Au$_6$HfZn$_6$ (space group P6/mmm) was studied in r2SCAN, where its nearest neighbours (Zn–Zn) equals 2.59 Å, its nearest neighbours (Au–Zn) equals 2.69 Å and its nearest neighbours (Hf–Au) equals 2.98 Å. Ni$_5$PdPt$_6$ (space group Immm) was studied in r2SCAN, where its nearest neighbours (Ni–Pt) equals 2.57 Å and its nearest neighbours (Ni–Pd) equals 2.69 Å. Sc4GaTeSe2 (space group P2/m) was studied in r2SCAN, where its nearest neighbours (Sc–Ga) equals 2.70 Å, its nearest neighbours (Sc–Se) equals 2.71 Å and its nearest neighbours (Sc–Te) equals 2.87 Å. Within r²SCAN+U+rVV10, VBr2 (space group R-3m) is found to have a nearest neighbours (V–Br) of 2.65 Å. Within r2SCAN, CaAg3F12 (space group R-3c) is found to have a nearest neighbours (Ag–F) of 1.89 Å and a nearest neighbours (Ca–F) of 2.23 Å. Within r2SCAN, Y2RhIr (space group P4/mmm) is found to have a nearest neighbours (Y–Ir) of 2.96 Å and a nearest neighbours (Y–Rh) of 2.96 Å. Hf2Te3 (space group C2/m) was studied in r²SCAN+rVV10, where its nearest neighbours (Hf–Te) equals 2.84 Å. FeNb$_{14}$W (space group P4/mmm) was studied in r2SCAN, where its nearest neighbours (Nb–Fe) equals 2.81 Å, its nearest neighbours (Nb–Nb) equals 2.81 Å and its nearest neighbours (Nb–W) equals 2.81 Å. Within r²SCAN+rVV10, C12H12F12 (space group P-1) is found to have a nearest neighbours (C–H) of 1.09 Å and a nearest neighbours (C–F) of 1.33 Å. Within r2SCAN, S$_3$Sc$_3$Se (space group I4$_1$32) is found to have a nearest neighbours (Sc–S) of 2.54 Å and a nearest neighbours (Sc–Se) of 2.76 Å. Sr3Ni3Si7 (space group Amm2) was studied in r2SCAN, where its nearest neighbours (Ni–Si) equals 2.30 Å and its nearest neighbours (Sr–Si) equals 3.11 Å. HfMn$_6$Si$_6$ (space group P6/mmm) was studied in r2SCAN, where its nearest neighbours (Mn–Si) equals 2.43 Å, its nearest neighbours (Si–Si) equals 2.43 Å and its nearest neighbours (Hf–Si) equals 2.71 Å.